Calculated properties

Compound & Symmetry & Case & Method & Remark & Result \\
\hline
GaTe (gallium(II) telluride) & - & sheet & PBE & - & electron affinity 3.88 eV \\
rhombohedral FeNi & R-3m, no. 166 & - & PBEsol & doubtful: it includes the strain energy of another functional's geometry & ΔH_f 0.03 eV/atom \\
AuCo4InS8 & F-43m & at 4 GPa & HSE06 & - & calculated band gap 1.34 eV \\
tetragonal Sc4YN5 & I4/m, no. 87 & - & r2SCAN & - & calculated E_g (direct) 1.001 eV \\
tetragonal Zr2Ba3Te7 & I4/mmm, no. 139 & - & PBEsol & doubtful & average DOS within approximately ±0.4 eV of the Fermi level 0.216 states/eV per atom \\
trigonal AlGaN2 & P3m1, no. 156 & - & r2SCAN & - & cell volume per atom 10.9 A^3/atom \\
CsInMo2O8 & P-3m1 & - & PBEsol & - & frequency of the lowest Γ-point optical mode (negative values denote imaginary frequencies) 18.46 cm⁻¹; average electronic part of the relative permittivity 2.973; directionally averaged long-wavelength refractive index 1.724; birefringence (n_e − n_o) -0.062 \\
Hf3P2S3 & P-62m & - & PBE & - & unit-cell parameter a 7.113 Å; lattice parameter c 3.566 Å; crystal density 7.372 g/cc; mean distance to the closest neighbouring atom 2.568 Å; shortest Hf–neighbor distance in the first coordination shell 2.488 Å; longest Hf bond length in the first coordination shell 2.809 Å \\
HfCoNiSi2 & I-4m2 & - & PBEsol & - & cell volume per atom 13.1 A^3/atom \\
orthorhombic TaScB4 & Pmmm, no. 47 & under biaxial strain of -1.5% in the (001) plane & r2SCAN & - & average DOS within approximately ±0.2 eV of the Fermi level 0.109 states/eV per atom \\
monoclinic KCs4F5 & C2/m, no. 12 & - & HSE06@PBE & - & calculated E_g (direct) 7.537 eV \\
tetragonal In2Ni8Se & P4/mmm, no. 123 & lattice parameters set to Pd8In2Se values & PBE & doubtful & average DOS within approximately ±0.4 eV of the Fermi level 1.339 states/eV per atom \\
orthorhombic TiWO4 & Pmn21, no. 31 & - & r2SCAN & - & average DOS within approximately ±0.4 eV of the Fermi level 0.406 states/eV per atom \\
β-LiAl & Fd-3m & +1% biaxial strain in the (111) plane & r2SCAN & without LO-TO splitting & top zone-centre optical mode 367 cm⁻¹ \\
AsGa3N2Sb2 & Cm & - & PBEsol & - & cell volume per atom 18.4 A^3/atom \\
hexagonal Mo2W5N7 & P-6m2, no. 187 & under uniaxial strain of -2% in the [0001] direction & r2SCAN & - & unit-cell parameter a 2.879 Å; lattice parameter c 19.81 Å; crystal density 14.12 g/cc; mean distance to the closest neighbouring atom 2.165 Å; shortest N–neighbor distance in the first coordination shell 2.142 Å; longest N bond length in the first coordination shell 2.222 Å \\